DFT results

| compound | symmetry | theory | calculated band-gap energy [eV] |
|---|---|---|---|
| SnGa3Y4 | Pmm2, orthorhombic | LDA | 0.00 |